Computed values

Compound & Symmetry & Functional & Remark & ΔE_mix vs. Pm3̄m FeRh and Pm3̄m FeCo [meV per atom] \\
\hline
Fe2CoRh & Fm-3m & DFT (PBE) & doubtful: it includes the strain energy of another functional's geometry & 26.54 \\